Formula & Symmetry & System & Method & Remark & Result \\
\hline
(110)-oriented Bi$_2$Br$_2$MgMnS$_4$ surface & C2/m & d$_{slab}$ = 11.1 Å & r²SCAN+rVV10 & not the ground state & largest atomic spin magnetic moment 4.500 μB \\
(11$\bar{2}$0)-oriented AgGaZn$_2$ surface & R3m & d$_{slab}$ = 4.4 Å & DFT (PBEsol) & - & workfunction 4.37 eV \\
CoCu$_5$Ni$_2$ & Pm & neutral copper vacancy (VCu) (next to 10 Cu and 2 Ni), 32 atoms per supercell & DFT (r2SCAN) & - & mean radial displacement of the defect's first coordination shell (positive outward) -0.024 Å; maximum host-atom displacement 0.056 Å \\
(110)-oriented Au$_3$CuPd$_2$Sn$_6$ surface & C2/m & d$_{slab}$ = 12.3 Å & hybrid DFT (HSE06) & - & calculated electronic band gap 0.00 eV \\
Hf4NbN5 & I4/m & neutral Hf vacancy, 30-atom cell, from the pure elements & SevenNet-0 (machine-learned potential) & - & energy of formation 1.89 eV \\
(100)-oriented SZn$_2$Zr$_4$ surface & C2/m & d$_{slab}$ = 8.9 Å & DFT (PBEsol) & - & workfunction 3.67 eV \\
Mg2Ga3AlO8 & C2/m & - & optB86b-vdW & - & calculated width of the largest electronic gap close to E$_F$ 3.132 eV; calculated gap between the highest occupied and lowest unoccupied levels 3.132 eV \\
Pt$_2$Si$_3$Ti$_3$ & Cmcm & tantalum incorporated on the titanium sublattice (TaTi) (15-fold site), 1-in-18 replacement & DFT (r2SCAN) & - & unit-cell edge length a 3.807 Å; lattice parameter b 10.07 Å; unit-cell edge length c 12.55 Å; mean dopant–neighbour distance over the 15 closest atoms 3.009 Å; relative variation of the volume per atom 0.017 % \\